crystal & case & functional & remark & ground-state q_Bader(Cl) [e] & net Bader charge of the core-ionized chlorine atom, core-hole charge included [e] & Bader electron gain ΔN of the adsorbate in response to core ionization (overestimates the transferred charge) \\
\hline
α-cristobalite SiO2(101) surface with 4.9 single silanol groups per nm² & Cl atom (in CH3AlCl; bonded to Al; accepting an H bond from O) of the adsorbed product of the step O-H* + AlMe2Cl → O-AlMeCl* + CH4, coverage 0.61 per nm² & r2SCAN on r2SCAN+rVV10 geometries & the product may have lower forms & -0.81 & 0.03 & 0.11 \\